DFT results

AlMg₁₄Zn (#38) / WC (remark: doubtful: it includes the strain energy of another functional's geometry) / heat of formation 0.01 eV per atom
AlGaO₃ (#167) / AM05 (remark: doubtful: it includes the strain energy of another functional's geometry) / heat of formation -2.38 eV per atom
NbSi₄Ti₃ (#47) / DFT-PBE / heat of formation -0.49 eV per atom
Bi₄SnTe₇ (#164) / rev-vdW-DF2 / heat of formation -0.24 eV per atom; vs experimental value: formation enthalpy -255.8 kJ/mol (298 K, EMF)
AgGeKS₃ (#4) / DFT-r2SCAN / heat of formation -0.69 eV per atom
As₃GaIn₃Sb (#25) / DFT-PBEsol / heat of formation -0.15 eV per atom
Heusler Rh2MnSn (Fm-3m) / PET-OMat-S (machine-learned potential) / heat of formation -0.43 eV per atom
Li₂NbSe₂ (#42) / rev-vdW-DF2 / heat of formation -0.63 eV per atom
B20 RuGe (P213) / DFT-PBEsol / heat of formation -0.33 eV per atom
FeCoNi2 (Fm-3m) / DFT-PBE / heat of formation 0.11 eV per atom
O₉Pb₃Ti₂Zr (#123) / DFT-PBE (remark: doubtful: it includes the strain energy of another functional's geometry) / heat of formation -2.29 eV per atom
ZnGeTe2 (P4/mmm) / DFT-PBEsol / heat of formation -0.13 eV per atom